First-principles data

crystal  symmetry  case  experimental value  method  remark  result
elementary step CHNC* + * → CH* + CN* on Rh(111)  -  -  -  r2SCAN+rVV10//rev-vdW-DF2  not checked against measurements; the slab's lower magnetic state isn't used  ΔE_rxn (species adsorbed separately) -0.83 eV
thermal-mode ALD Mo on Mo(110) (precursor: MoOCl4, co-reactant: (CH3)3CNH2)  -  doses: 10 Pa for 2 s then 100 Pa for 10 s, with 5 s purges  -  a mean-field microkinetic model on RPBE//rev-vdW-DF2 (worse than guessing on published processes)  this model missed its lab check; saturation is unsure, as dense layers rebuild the surface; no growth of Mo, with solid Mo4O11 favoured; that may be false, as this functional puts deposition too far uphill  net GPC (Mo, 100 °C) 0.00 atoms/nm²; net GPC (Mo, 200 °C) 0.00 atoms/nm²; net GPC (Mo, 300 °C) 0.00 atoms/nm²; net GPC (Mo, 400 °C) 0.00 atoms/nm²
VSi2  P6222  -  formation enthalpy -122.2 kJ/mol (hexagonal, 298 K)  PBEsol on rescaled r2SCAN geometries  -  E_f -0.59 eV atom⁻¹
W5 cluster adsorbed on the bare TiN(111) surface with Ti termination  -  unreacted on the surface  -  RPBE  the same calculation in r2SCAN+rVV10 missed its lab check; the slab's magnetism may be an artefact  energy of the heaped or upright form less the flat-lying form 0.97 eV